Calculated properties

Q: What does the filling of voids (a learned potential's choice of filling) give for VNiF8 (space group #7) (element: Li)?
A: The incorporated Li content x (atoms/f.u.) is 1.

Q: What does r2SCAN+rVV10 give for lithium aluminum disulfide (LiAlS2) (space group #166)?
A: The calculated band-gap energy is 3.04 eV.